1. Ta2SrO6 in No. 12, holes in the valence band: HSE06+SOC thermopower at 300 K for a doping level of 1e+18 cm⁻³ 665 μV/K, thermopower at 300 K for a doping level of 1e+19 cm⁻³ 468 μV/K, thermopower at 300 K for a doping level of 1e+20 cm⁻³ 284 μV/K, thermopower at 300 K for a doping level of 1e+21 cm⁻³ 150 μV/K